HSE06@PBE run on aluminum indium gallium arsenide AlInGa2As4 (P-4m2), uniaxial strain ε = -1.5% along [110] finished: theoretical energy band gap = 1.06 eV
r2SCAN run on rock-salt lead(II) selenide, 4 GPa finished: a = 6.043 Å, ρ = 8.616 g/cm^3, average nearest-neighbor distance ⟨dNN⟩ = 3.021 Å, minimum first-shell coordination distance d_min of Pb = 3.021 Å, maximum distance from Pb to its first-shell neighbors = 3.021 Å, volumetric strain = -6.462 %; vs experiment: PbSe (NaCl type, Fm-3m) at ambient pressure: density = 8.274 g/cm³ (300 K); PbSe (halite, Fm-3m) at ambient pressure: a = 6.124 Å (298 K)
PBE run on Pr-Ni-Sn compound PrNi2Sn3 (Cmcm) finished: a = 11.96 Å, lattice parameter b = 7.932 Å, c = 5.433 Å
PET-OMat-S (machine-learned potential) run on titanium monosilicide (TiSi) (Cmmm) (remark: without LO-TO splitting) finished: top zone-centre optical mode = 368 cm-1
LDA run on hafnium zirconium selenide Hf3ZrSe8 (C2/m) finished: ρ = 7.349 g/cm^3, average nearest-neighbor distance ⟨dNN⟩ = 2.600 Å, a = 13.14 Å, lattice parameter b = 7.413 Å, c = 5.838 Å, angle β between the conventional lattice vectors a and c = 90.01 degrees
r2SCAN+D3(BJ) run on HfNbS3Te (P3m1), 0.5 GPa finished: a = 3.555 Å, c = 12.30 Å, ρ = 6.107 g/cm^3, average nearest-neighbor distance ⟨dNN⟩ = 2.557 Å, ⟨d⟩ from the Nb site to its 6 NNs = 2.509 Å
LDA run on TiMg2GeO6 (R3), uniaxial strain ε = +1% along [0001] finished: a = 4.963 Å, c = 13.74 Å, ρ = 4.503 g/cm^3, average nearest-neighbor distance ⟨dNN⟩ = 1.890 Å, minimum first-shell coordination distance d_min of Mg = 2.018 Å, maximum distance from Mg to its first-shell neighbors = 2.153 Å
PBEsol run on Zr5TiN6 (Pmmm) finished: mean atomic volume = 11.4 Å^3/atom
PBE run on PtAu (Pm-3m) finished: DOS within ~0.2 eV of EF = 0.757 states/eV per atom, Fermi velocity averaged over the Fermi surface = 4.612 10⁵ m/s, energy relative to the CuPt-type phase = 91.85 meV atom⁻¹
rSCAN run on molybdenum vanadium selenide MoVSe4 (P-6m2) finished: net magnetization = 0.17 μB per atom
revTPSS run on Fe-Co-Pt compound FeCo2Pt (P2/m), applied [010]–[100] shear of +2.25% finished: theoretical energy band gap = 0.00 eV
PBE run on cesium lead tin chloride Cs2PbSnCl6 (P4/mmm) finished: a = 5.678 Å, c = 11.38 Å, ρ = 3.642 g/cm^3, average nearest-neighbor distance ⟨dNN⟩ = 3.058 Å, minimum first-shell coordination distance d_min of Pb = 2.839 Å, maximum distance from Pb to its first-shell neighbors = 2.884 Å
PET-MAD-S 1.6 (machine-learned potential) run on gallium aluminum arsenide Ga5AlAs6 (R3), (0001) biaxial strain, ε = +3.6% finished: ΔE vs. the undeformed cell = 26.69 meV atom⁻¹, direction-averaged in-plane stress σip (positive for tension) = 4.944 GPa
PBE0 run on In2Cs2Br3F3 (R3m) finished: theoretical energy band gap = 4.01 eV
rev-vdW-DF2 run on V2W2SeTe7 (P3m1) finished: ρ = 8.096 g/cm^3, average nearest-neighbor distance ⟨dNN⟩ = 2.687 Å, a = 3.522 Å, c = 27.52 Å, ⟨d⟩ from the V site to its 6 NNs = 2.690 Å
r2SCAN+D4 run on Ga2PAs (P3m1) finished: mean atomic volume = 21.2 Å^3/atom